First-principles data

Within HSE06 on r2SCAN geometries, an O atom (bonded to 1 In and 2 Ga; 2.55 Å from the defect) at an O vacancy (charge +2; the missing O was bonded to 2 Ga and 3 Zn; nearest metals Zn at 2.1 Å, Ga at 2.2 Å, Zn at 2.4 Å, Zn at 2.4 Å and Ga at 2.8 Å) in low-density amorphous InGaZnO4 (5.53 g/cm³) (remark: such values missed their lab check; a learned potential made the glass; includes a lasting rearrangement of the glass) is found to have a C_Q(¹⁷O) of 5.17 MHz.
The reaction N-AlMeCl* + H → N-AlCl(CH2)* + H2 (hydrogen abstraction by a radical; following N-H* + AlMe2Cl → N-AlMeCl* + CH4; the grafted Al is bonded to one N and one NH2 of the surface) on AlN(10-10) with NH2 and H coadsorbed on all surface Al and N sites, respectively (one per site) (in-plane supercell area of 0.93 nm²) was studied in transition-state theory on HSE06-D3(BJ)//r2SCAN+rVV10 (remark: not checked against measurements), where its lg(r/s⁻¹) per vacant site for reaction from the gas phase at 100 °C and 1 Torr equals 2.9, its lg(r/s⁻¹) per vacant site for reaction from the gas phase at 200 °C and 1 Torr equals 3.4, its lg(r/s⁻¹) per vacant site for reaction from the gas phase at 300 °C and 1 Torr equals 3.7 and its lg(r/s⁻¹) per vacant site for reaction from the gas phase at 400 °C and 1 Torr equals 3.9.
An O atom (bonded to 2 In and 2 Zn at 2.01 to 2.31 Å) in amorphous In-Zn mixed oxide with a molar In-to-Zn ratio of 1:1 (quenched sample no. 3, free of defects) was studied in HSE06 on r2SCAN geometries (remark: such values missed their lab check; a learned potential made the glass), where its C_Q(¹⁷O) equals -1.85 MHz.
Within DFT-r2SCAN, S on Si's site next to interstitial H in diamond cubic Si (space group Fd-3m) (charge +1, C3v symmetry, atom: the defect's H, with 1 Si as neighbours) is found to have a largest principal self-force constant with all other atoms frozen of 14.1 eV/Å², a middle eigenvalue of the on-site force-constant matrix with all other atoms held fixed of 2.33 eV/Å², a smallest eigenvalue of the on-site force-constant matrix with all other atoms held fixed of 2.28 eV/Å² and a harmonic zero-point energy difference (H minus D) of 63 meV.
Within r2SCAN+rVV10//rev-vdW-DF2, the reaction Al(N(CH3)2)(CH3)* → Al(N(CH3)2)* + CH3* on Mo(110) (remark: this method puts whole depositions too far uphill) is found to have a reaction energy with each species adsorbed separately of -0.22 eV.
Within rev-vdW-DF2, O* on Al-terminated Al3Ta(110) (1.4 O/nm², most stable site) is found to have a largest atomic displacement in the host lattice of 0.16 angstrom and a host deformation energy of 0.19 eV.
the aqueous cleavage of the Sn-O bond of Sn(OH)3-OSn(OH)2CH3 (a cluster model of a tin-oxo resist) by water (3 further explicit waters, in pure water, hydrolysis) was studied in LC-ωPBE-D3(BJ)/SMD//B3LYP-D4 (remark: this method missed its lab check; the change with temperature is unreliable; the metal has fewer neighbors than in many solids, so may react far more easily than its film; the metal may hold too few waters; ωB97M-V's barriers on metals are below measured ones; forms with a further bridge, which can be much lower, were left out), where its log10(k_Eyring/s⁻¹) per bond at 80 °C in pure water equals 6.9 and its log10(k_Eyring/s⁻¹) per bond at 160 °C in pure water equals 7.9.
an isolated pair of neutral O and K atoms (lowest electronic state found, relative to the separate atoms) was studied in scalar-relativistic r2SCAN (remark: not checked against measurements), where its interaction energy at a separation of 0.8 Å equals 74.12 eV, its interaction energy at a separation of 0.9 Å equals 42.28 eV, its interaction energy at a separation of 1 Å equals 24.63 eV, its interaction energy at a separation of 1.1 Å equals 14.67 eV, its interaction energy at a separation of 1.2 Å equals 8.854 eV and its interaction energy at a separation of 1.3 Å equals 5.200 eV.
Within r2SCAN+rVV10, the reaction PC4H11O3* + PC4H10O3* → P2C8H19O5* + H2O* at a full inhibitor layer of butylphosphonic acid (bound by BuPO3H2 → PC4H10O3* + ½ H2; 5.7 per nm²) on bare ruthenium(0001) (A = 1.57 nm² per cell) (remark: other bonds change too) is found to have a Bader net atomic charge of the reacting Ru at the saddle point of 0.20 e, a Bader net atomic charge of the reacting P at the saddle point of 3.39 e and a Bader net atomic charge of the reacting O at the saddle point of -1.26 e.
Within PBEsol (partly with r2SCAN force constants) + T-matrix and Boltzmann transport, Ca on Si's site in 3C-SiC (space group F-43m) (charge -1, 1 unpaired electron, no free-carrier scattering, 1e20 defects/cm³) (remark: the same calculation in r2SCAN missed its lab check on dopants that give free carriers; the defect's scattering is probably a little low; leaves out scattering by the defect's spin or reorientation; from a small supercell, whose images affect the defect strongly; sensitive to a small gap between the defect's levels) is found to have a mean phonon-defect scattering rate τ⁻¹ at a frequency of 2 THz of 4.7 ns⁻¹, a mean phonon-defect scattering rate τ⁻¹ at a frequency of 3 THz of 110 ns⁻¹, a mean phonon-defect scattering rate τ⁻¹ at a frequency of 4 THz of 52 ns⁻¹, a mean phonon-defect scattering rate τ⁻¹ at a frequency of 6 THz of 140 ns⁻¹, a mean phonon-defect scattering rate τ⁻¹ at a frequency of 8 THz of 120 ns⁻¹ and a mean phonon-defect scattering rate τ⁻¹ at a frequency of 12 THz of 72 ns⁻¹.
An O atom (neighbours Ga at 1.85 Å (which has 4 O), Ga at 1.88 Å (3 O), Zn at 2.01 Å (5 O); 2.78 Å from the defect) at an O vacancy (charge 0; the missing O was bonded to 1 In, 1 Ga and 1 Zn; nearest metals Ga at 1.4 Å, In at 1.8 Å, Zn at 2.5 Å, In at 3.5 Å and In at 3.5 Å) in amorphous InGaZnO_x (In/Ga/Zn molar ratio 1/1/4) (broadened by 1 eV, energy scale aligned to the experimental peak of ZnO) was studied in LAK with a full core hole on r2SCAN geometries (remark: such values missed their lab check; a learned potential made the glass), where its leading-edge position of the O K-edge XAS at σ_abs = 0.25 Mb equals 531.91 eV, its O K-edge XAS centroid (528–548 eV) equals 538.66 eV, its position of the 1st of 3 absorption peaks at the O K edge equals 535.3 eV, its O K-edge absorption peak energy (2nd of 3 peaks) equals 537.1 eV and its O K-edge absorption peak energy (3rd of 3 peaks) equals 545.6 eV.
Within DFT-r2SCAN, a Zn atom (neighbours O at 1.89, 1.96 and 2.01 Å; nearest metal In at 2.86 Å; 2.28 Å from the defect) at an O vacancy (charge +1; the missing O was bonded to 4 Zn; nearest metals Zn at 1.9 Å, Zn at 2.1 Å, Zn at 2.3 Å, Zn at 2.4 Å and Zn at 3.4 Å) in amorphous In-Zn oxide (In:Zn = 1:3) (remark: not checked against measurements; a learned potential made the glass; the structure isn't a minimum in HSE06; it may ionize in a larger cell; the isotropic part lacks core polarization; this form is never the stable one in HSE06) is found to have an a_iso(⁶⁷Zn) of 28.9 MHz, a smallest-magnitude ⁶⁷Zn A-tensor principal component of 25.0 MHz, an intermediate-magnitude principal component of the zinc-67 hyperfine interaction of 27.5 MHz and a principal ⁶⁷Zn hyperfine coupling constant of largest magnitude of 34.2 MHz.
the surface reaction N(CH3)2(ads) + H2O(ads) → HN(CH3)2(ads) + OH(ads) on W(110) was studied in r2SCAN+rVV10//rev-vdW-DF2 (remark: the same calculation in rev-vdW-DF2 missed its lab check), where its activation energy relative to the separately adsorbed reactants equals 0.46 eV.
an Rh self-adatom on Rh(100) was studied in DFT-PBEsol (remark: the same calculation in r2SCAN+rVV10 missed its lab check on metal adatoms), where its adatom adsorption energy, E_ads = E(slab+atom) − E(slab) − E(atom) equals -5.741 eV.
Within transition-state theory on HSE06-D3(BJ)//r2SCAN+rVV10, HfCl4 adsorbed on a full inhibitor layer of benzotriazole (bound by benzotriazole + OH* → C6H4N3* + H2O; 2.1 per nm²), less one molecule per cell, on amorphous SiO2 with 4.1×10¹⁴ OH/cm² (A = 1.45 nm² per cell) (remark: not checked against measurements; one patch of a glass that a learned potential made; the reference layer relaxed to a lower form; the slab has a lower form; with estimated vibrations) is found to have an Arrhenius activation energy of molecular desorption at 250 °C of 1.41 eV, a 150 °C rate constant for desorption as the intact molecule, as log10(k/s⁻¹) of 0.3, a 250 °C rate constant for desorption as the intact molecule, as log10(k/s⁻¹) of 3.5 and a 350 °C rate constant for desorption as the intact molecule, as log10(k/s⁻¹) of 5.7.
Within ωB97M-V/SMD//B3LYP-D4, Ge–O bond cleavage in GeF3-OGe(OH)3 (a cluster model of GeO2) by HF together with H3O⁺ in aqueous solution (3 extra explicit H2O, [preassociated etchant] = 1 M, associative mechanism) (remark: this method missed its lab check; the change with temperature is unreliable) is found to have a largest free energy barrier at 80 °C measured from the reactants or any preceding minimum of 43.1 kJ/mol and a log10 of the Eyring rate constant per bond (s⁻¹) at 80 °C and 1 M preassociated etchant of 6.5.